Computed values

r2SCAN+rVV10 predicts that the etch step (*Ge)3GeCl + H(g) → (*Ge)2GeHCl + *Ge• (H• breaking the Ge-Ge back bond) on Ge(111), with one Cl on each top Ge atom (1.25 nm² cell) has a ZPVE correction to the adsorption energy before reaction of 0.02 eV.
B2GP-PLYP-D3(BJ)//ωB97X-D3(BJ) predicts that the gas-phase dissociative electron attachment e⁻ + Hf(NMe2)4 → Hf(NMe2)3⁻ + NMe2 (remark: not checked against measurements) has a thermochemical threshold Eth(0 K) of 3.98 eV.
r2SCAN-D4/SMD//B3LYP-D4 predicts that the cleavage of the Si–Si bond in the Si cluster model Si(SiH3)F2-SiH3 by HF in water (2 additional explicit water molecules, 1 M etchant, associative mechanism) (remark: this method missed its lab check; the change with temperature is unreliable) has a log10(k_Eyring/s⁻¹) per bond at 80 °C with 1 mol/L etchant of -0.3.
PBEsol predicts that Sn-doped monoclinic ZrO2 (P21/c) with 3.12% of cation sites substituted (zero stress, one Zr31SnO64 special quasirandom structure (SQS)) has a mean static k value at fixed strain of 20.5, a lowest principal low-frequency permittivity at constant strain, electronic plus ionic of 16.8, a middle eigenvalue of the static dielectric tensor at fixed strain of 21.3 and a highest principal static k value at fixed strain of 23.4.
rev-vdW-DF2 predicts that Zn(dmap) adsorbed on Cu(111) (dmap: 1-dimethylamino-2-propoxide) has a r_max(C–N), adsorbate-internal bonds of 1.49 Å.
RPBE//rev-vdW-DF2 predicts that atomic H adsorbed on Si-terminated C49-TiSi2(021) (axes a < c < b) (remark: the same calculation in rev-vdW-DF2 missed its lab check) has an energy of formation from H2(g) of -0.28 eV.
r2SCAN+rVV10 predicts that one He atom on free-standing monolayer 1H-WSe2 with two Se vacancies, one in each face and as close as they can be (remark: bonds of the sheet break open) has a zero-point energy shift of the penetration transition state relative to the free-gas limit of 0.091 eV.
r2SCAN+rVV10 gives rock salt AlN with Ca on 8.33% of the cation sites and V on 4.17% of the cation sites (stress-free, one quasi-random Al42Ca4V2N48 cell) an effective coordination number of N of 5.6 and an average bond distance of N to its bonded neighbors of 2.040 Å.
PBEsol + defect scattering theory predicts that off-center O on the Pt site in Al3Pt2 [P-3m1, #164] (remark: not checked against measurements) has a Tr(Δρ0)/(3c) (c → 0) of 25.9 μΩ cm per at.%.
rev-vdW-DF2 predicts that the reaction NiCp(NO)* → Ni(cyclo[CCHCHCHCH])(NO)* + H* on Ni(111) has a C-H bond length in the transition state (breaking bond) of 1.61 Å, an imaginary frequency of the transition state (magnitude, rigid slab) of 939 1/cm, a net charge on the adsorbate at the saddle point (Bader partitioning) of -0.70 e and a ΔZPE‡ (forward) of -0.20 eV.
DD-PBE0 predicts that the O-site F dopant in a-In2O3 (remark: a learned potential made the glass; not checked against measurements; the sites that gave a value needn't be typical) has a site-to-site spread (1σ) in the reaction energy of filling V_O from ½F2 (empty q = 0, filled q = +1, EF at the CBM) of 0.28 eV and a site-to-site spread (1σ) in the reaction energy of filling V_O from ½F2 (empty q = +2, filled q = +1, EF at the CBM) of 0.50 eV.
RPBE//r2SCAN+rVV10 gives the reaction N-H* + SiMe3(NMe2) → N-SiMe3* + HNMe2 (first ligand exchange) on β-Si3N4(0001) substrate with reactive-site densities of 6.0 NH2/nm² and 6.0 NH/nm² (1.50 nm² slab cell) (remark: r2SCAN+rVV10 missed its lab check on barriers) an activation barrier from the adsorbed state of 2.22 eV, a ΔETS with reactants at infinite separation as reference of 2.48 eV, a reverse barrier from the adsorbed products of 2.17 eV and an effective energy barrier including the desorption step (largest climb from any state to any later state) of 2.48 eV.